With DFT (PBEsol), we obtain for In2AlN3 [Cmc21] a lowest eigenvalue of the piezoelectric strain tensor d_3jk (field along polar axis 3) of -3.6 pC/N, a highest piezoelectric coupling k² for thickness-shear vibration of 6.9 %, a maximum effective transverse piezoelectric coefficient e31,f of 1.09 C m⁻² and a maximum piezoelectric energy-harvesting FOM (e31,f)²/(ε_0ε_r) of 9.9 GPa.

With DFT (PBEsol), we obtain for orthorhombic Pb3CrO6 [Cmc21] a lowest eigenvalue of the piezoelectric strain tensor d_3jk (field along polar axis 3) of -1.8 pC/N, a highest piezoelectric coupling k² for thickness-shear vibration of 9.4 %, a maximum effective transverse piezoelectric coefficient e31,f of 0.72 C m⁻² and a maximum piezoelectric energy-harvesting FOM (e31,f)²/(ε_0ε_r) of 3.1 GPa.

With r2SCAN meta-GGA, we obtain for orthorhombic Sm3AlS6 [Cmc21] a lowest eigenvalue of the piezoelectric strain tensor d_3jk (field along polar axis 3) of -0.73 pC/N, a highest piezoelectric coupling k² for thickness-shear vibration of 0.3 %, a maximum effective transverse piezoelectric coefficient e31,f of 0.18 C m⁻² and a maximum piezoelectric energy-harvesting FOM (e31,f)²/(ε_0ε_r) of 0.3 GPa.